First-principles data

formula; space group; system; theory; remark; result
3C-GaP; -; (Si_{Ga}–Si_{Ga}) defect complex, charge 0, atom: P with 2 Si at 2.25 to 2.28 Å and 2 Ga at 2.39 Å, 2.3 Å from the defect; r²SCAN; -; "QTAIM atomic charge of P in the ground state -1.22 e; P Bader charge variation ΔQ with respect to the perfect lattice -0.42 e"
am-HfO2 with a surface F concentration of 6.7 at./nm²; -; P atom (bonded to 3 H, and to Hf of the surface) of intact adsorbed PH3, coverage 0.84 per nm²; r2SCAN on r2SCAN+rVV10 geometries; "one small patch, and a learned potential made the glass; the surface is metastable, as it has a lower form; a bond of the surface opens"; "atoms-in-molecules (AIM) charge on P in the ground state 1.49 e; Bader charge on P in the core-hole state, including the charge of the hole 0.35 e; ΔN_Bader of the adsorbate (core-hole state minus ground state, overestimates charge transfer) 0.16"
amorphous Ni50Ta50 with one added P atom; -; relaxed from the largest voids, mean over sites; r²SCAN; a learned potential made the glass; "Bader charge of P at the transition state of the easiest hop -1.10 e; Bader volume of P at the saddle point of the lowest-barrier hop 15.3 Å³; magnetic moment of P at the saddle point of the lowest-barrier hop 0 μB; closest-atom distance from P at the transition state of the lowest-barrier diffusion hop 2.12 angstrom"
zinc-blende InP; F-43m, no. 216; (O_{P}–P_{In}) defect complex, charge +1, atom: P with 3 P at 2.25 Å, part of the defect; r²SCAN; -; "QTAIM atomic charge of P in the ground state 0.06 e; P Bader charge variation ΔQ with respect to the perfect lattice 0.88 e"